When Al<sub>2</sub>SiSe (I-42d, tetragonal) is calculated with phonons at Γ and the response to a field (r2SCAN), the static dielectric constant ε<sub>s</sub> (AMSET input) is 11.7 and the effective polar-optical-phonon (POP) energy is 40 meV. When ZnCd<sub>2</sub>Se<sub>3</sub> (Cmc2<sub>1</sub>, orthorhombic) (temperature: 900, bands: hse06, carriers: electrons, doping: 19) is calculated with phonons at Γ and the response to a field (r2SCAN+rVV10), the static dielectric constant ε<sub>s</sub> (AMSET input) is 9.6 and the effective polar-optical-phonon (POP) energy is 27 meV.